At the harmonic transition-state theory on RPBE//rev-vdW-DF2 level, the dissociation of adsorbed (CH₃)₂NNH₂ to adsorbed N(CH₃)₂ and NH₂ on the Mo(110) surface with NH preadsorbed at a coverage of 10.7 nm⁻² (surface cell area 1.12 nm²) (remark: may be too fast, as any rise to the separated fragments isn't counted; further bonds break past the saddle) shows a log10 of the forward rate constant in s⁻¹ (200 °C) of 0.3, a log10 of the forward rate constant in s⁻¹ (300 °C) of 2.4 and a log10 of the forward rate constant in s⁻¹ (400 °C) of 3.9.